* MgZn3S3Se (P3m1), (11-20) surface, 5.8 Å film: DFT-r2SCAN specific surface energy 0.54 J/m²
* Zr4AgZn (P4/mmm), (101) surface, 9.4 Å film: DFT (LDA) (remark: doubtful: it includes the strain energy of another functional's geometry) specific surface energy 2.02 J/m²
* BeCd₄SSe₄ (R3m), (112̄0) slab, 8.2 Å film: N12-SX (remark: doubtful: it includes the strain energy of another functional's geometry) specific surface energy 0.20 J/m²
* Cr5Rh (P4/mmm), (101) surface, 10.8 Å film: DFT-PBEsol (remark: doubtful) specific surface energy 3.18 J/m²